We ran DFT (r2SCAN) on substitutional Fe on the W site (Fe_W) in hexagonal tungsten disilicide (sublattice concentration 1/9) and found that its a-axis length is 4.572 angstrom, its c is 6.571 angstrom, its average distance from the dopant site to its 10 nearest neighbors is 2.579 angstrom and its ΔV_atom/V_atom is -0.739 %.

When In2Ga4AsSb5 (P3m1) is calculated with DFT (r2SCAN), the a-axis length is 4.367 angstrom and the c is 21.71 angstrom.